KPdSe (space group P21/c) by HSE06 -> calculated band gap E_g 0.76 eV
AlGa11O18 (space group P3, No. 143) by r²SCAN+rVV10 -> rigidity modulus 109 GPa, E 285 GPa